Computed values

Q: What does DFT (LDA) give for the (001) surface of Pt2Mo-type VNi2 (space group Immm) (11.3 Å film)?
A: The average DOS within approximately ±0.2 eV of the Fermi level is 1.148 states/eV per atom.

Q: What does DFT-PBE give for a (11-20) slab of AuYGe (space group P63mc, No. 186) (4.5 Å thick) (remark: doubtful)?
A: The average DOS within approximately ±0.2 eV of the Fermi level is 0.328 states/eV per atom.